Computed values

interface between Hf<sub>3</sub>Al and HfO<sub>2</sub>; r2SCAN (remark: a learned potential made the glass; this method failed a lab check: effective work function on HfO₂); effective work function 3.53 eV